Simulation summary

## Y2AgGe3 in P-6m2, #187
r2SCAN results
net spin moment: 0.0 μ_B/atom

## CuPt-ordered Ga2AsP in R3m
Boltzmann equation in r2SCAN results
coherence fraction κ_C/(κ_P + κ_C) at 300 K from r2SCAN BTE calculations: 0.23 %
r2SCAN Boltzmann-transport lattice thermal conductivity anisotropy (highest/lowest direction) at 300 K: 1.10
r2SCAN BTE phonon thermal conductivity κ_ph in the direction of poorest heat conduction at 300 K: 39.32 W/m·K
r2SCAN Boltzmann-equation mean phonon linewidth relative to frequency at 300 K: 0.56 %
κ_l,avg at T = 300 K (r²SCAN): 42.1 W/m·K
experiment: GaP0.5As0.5 (alloy, F-43m): thermal conductivity 0.14 W/(cm K) (polycrystal, 273 K, Te-, Se- or Si-doped, n = 2-4e18 cm-3)

## PbAs2O6 in P-31m, #162
r2SCAN results
shear elastic modulus: 62 GPa
elastic modulus: 160 GPa

## GaAlSb2 in P-4m2, #115, (211)-oriented surface
r2SCAN results
surface formation energy: 0.7 J m⁻²

## GaP in Cm
HSE06 results
calculated E_g: 1.6 eV
experiment: GaP (phase not stated): band gap 2.24 eV (indirect, fundamental absorption edge)

## Rb3TlRe4Se10 in R3, #146
HSE06 results
calculated E_g: 1.8 eV

## Cu6AlSi in Pmm2, #25, spin-orbit: if heavy
r2SCAN results
ρ(300 K) for 8 nm × 8 nm wire (r2SCAN, SOC-corrected where applicable): 12.0 uOhm cm

## Cs6CdGeSb4 in P2_1/m, #11
r2SCAN results
net spin moment: 0.0 μ_B/atom

## SrThAsN in F-43m, (100) surface
r2SCAN+rVV10 results
VBM depth below vacuum: 3.2 eV

## Cs2SmReN4 in Pc, #7
DD-r2SCANH results
remark: 4f levels left out
calculated E_g: 3.6 eV

## Tm2O3 in R-3c, #167
HSE06 results
remark: 4f moments left out
net spin moment: 0.0 μ_B/atom

## HfTaN in P3m1, #156
PBEsol results
formation energy from the elements: -1.2 eV per atom

## AgIn3Sb2Te2 in P-4m2, #115
r2SCAN+rVV10 results
formation energy from the elements: -0.3 eV per atom

## tetragonal PbTiO3 in P4mm
HSEsol results
calculated smallest direct gap: 3.92 eV
crystal density: 7.95 g/cm³
experiment: density 7.999 g/cm³ (tetragonal, single crystal)

## Hf3AlB8 in P6/mmm, #191
r2SCAN results
formation energy from the elements: -0.8 eV per atom

## Be4SiAs in Cmmm, #65
r2SCAN results
formation energy from the elements: 0.5 eV per atom